Simulation summary

* LiPF6 (R-3), Sb_P, sublattice concentration 1/4: PET-MAD-S 1.6 (machine-learned potential) energy of substitution 1.96 eV